DFT results

Q: What does r²SCAN+rVV10 give for B₆As(101̄1) [R3̄m]?
A: The ionization energy is 5.94 eV.

Task: estimate the r²SCAN+rVV10 result for the (11-20) surface of ZnGaAsTe [R3m].
Answer: ionization energy 5.22 eV

Q: What does r²SCAN+rVV10 give for Hf₃O₃N₂(110) [Cmcm]?
A: The ionization energy is 5.61 eV.

Q: What does DFT (r2SCAN) give for Mg₂K₂O₃(011) [P2₁/c]?
A: The ionization energy is 2.97 eV.

Q: What does r²SCAN+rVV10 give for CuLaOS(102) [P4/nmm]?
A: The ionization energy is 3.69 eV.

Task: estimate the DFT (r2SCAN) result for Ta₂Sr₃O₈(101) [I4₁/a].
Answer: ionization energy 6.00 eV

Task: estimate the DFT (r2SCAN) result for the (010) surface of YMoN3 [C2/c].
Answer: ionization energy 5.84 eV

Q: What does DFT (r2SCAN) give for the (100) surface of K2PbO3 [Cmc21]?
A: The ionization energy is 3.93 eV.

Task: estimate the DFT (r2SCAN) result for the (10-1) surface of SiPN3 [P21].
Answer: ionization energy 7.04 eV

Task: estimate the DFT (r2SCAN) result for Co(C₆H₆O₂N₄S)₂(NO₃)₂(100) [P1̄].
Answer: ionization energy 5.78 eV

Task: estimate the r²SCAN+rVV10 result for the (100) surface of Sr2P2Se6 [P21/c].
Answer: ionization energy 5.64 eV

Q: What does r²SCAN+rVV10 give for anti-PbCl2-type Cs₂Se(011)?
A: The ionization energy is 2.62 eV.

Task: estimate the r²SCAN+U result for hexagonal InFeO₃(101̄0) [P6₃/mmc].
Answer: ionization energy 5.79 eV

Q: What does DFT (r2SCAN) give for calcite-type GaBO₃(101̄4)?
A: The ionization energy is 7.78 eV.

Q: What does DFT (r2SCAN) give for BeZnTe₂(110) [I4̄2d]?
A: The ionization energy is 5.48 eV.

Task: estimate the DFT (r2SCAN) result for the (10-11) surface of CaMg2Bi2 [P-3m1].
Answer: ionization energy 3.95 eV

Task: estimate the r²SCAN+rVV10 result for olivine-type Al₂MgS₄(100).
Answer: ionization energy 6.65 eV

Task: estimate the DFT-PBEsol result for Ag₄SiO₄(111) [P4₂/n].
Answer: ionization energy 5.95 eV

Task: estimate the DFT (r2SCAN) result for the (0001) surface of LaSeI [R-3m].
Answer: ionization energy 6.41 eV

Q: What does DFT (r2SCAN) give for GaCdCuS₃(010) [Cm]?
A: The ionization energy is 5.36 eV.

Task: estimate the DFT (r2SCAN) result for AlAsO₃(0001) [R3̄].
Answer: ionization energy 6.00 eV

Q: What does r²SCAN+rVV10 give for the (001) surface of AlCl3 [C2/m]?
A: The ionization energy is 8.14 eV.

Q: What does DFT (r2SCAN) give for MoNa₃N₃(010) [Cc]?
A: The ionization energy is 2.28 eV.

Q: What does DFT (r2SCAN) give for Ag₃AsSe₄(010) [Pmn2₁]?
A: The ionization energy is 5.34 eV.

Task: estimate the r²SCAN+U result for VNiLiO₄(110) [P4₁22].
Answer: ionization energy 6.44 eV

Q: What does r²SCAN+rVV10 give for SnAg₃Te₃(100) [P2₁/c]?
A: The ionization energy is 5.43 eV.

Task: estimate the DFT (r2SCAN) result for beta-BiAsO₄(101).
Answer: ionization energy 6.61 eV

Task: estimate the r²SCAN+rVV10 result for wurtzite-stannite SnCdCu₂S₄(010).
Answer: ionization energy 5.27 eV

Q: What does DFT (r2SCAN) give for 2H-NiBaO₃(101̄0) [P6₃/mmc] (without spin polarization)?
A: The ionization energy is 3.88 eV.

Q: What does r²SCAN+rVV10 give for olivine Cd₂GeO₄(100)?
A: The ionization energy is 6.16 eV.

Q: What does DFT (r2SCAN) give for ZnMg₂O₃(103) [Immm]?
A: The ionization energy is 5.03 eV.

Q: What does r²SCAN+rVV10 give for Rb₄P₂Se₉(010) [C2/c]?
A: The ionization energy is 4.55 eV.